Calculated properties

SrPtP (P-6m2, hexagonal)
functional: r²SCAN
E_f: -1.25 eV/atom

KSb(PO4)2 (R-3, rhombohedral)
functional: r²SCAN
modulus of elasticity in shear: 29.4 GPa
E-modulus: 66 GPa

Cu2Si4O9 (C2, monoclinic)
functional: r²SCAN
E_f: -2.46 eV/atom

V2O5 (C2/m)
functional: r²SCAN+rVV10
exfoliation energy (E_exf): 12.6 meV/Å^2

Ca2CdIrO6 (R-3, rhombohedral)
functional: r²SCAN
mass density: 6.20 g/cc
decomposition energy ΔEd (compound minus competing phases): 31 meV per atom
cohesion energy: 4.85 eV/atom

inverse Heusler Fe2CoSi (F-43m, cubic), transition: Curie
functional: r²SCAN linear response, Monte Carlo
TC from linear-response Jij: 1101 K

PbICl (Pnma)
functional: r²SCAN+rVV10
volume: 30.1 A^3/atom

ordered Ac2Te2.5S0.5 (P21/m, monoclinic)
functional: HSE06
computed band-gap energy: 1.05 eV

CuScTe2 (P3m1, trigonal)
functional: r²SCAN
E_f: -0.90 eV/atom

silver carbonate (C2/c, monoclinic)
functional: HSE06
computed band-gap energy: 2.08 eV
observed: Ag2CO3 (monoclinic, P21/m): band gap = 2.5 eV

ZrSnCl6 (R-3, rhombohedral)
functional: r²SCAN
E_f: -1.73 eV/atom

Mn6SiBC2 (C2/m, monoclinic)
functional: r²SCAN
volume: 10.2 A^3/atom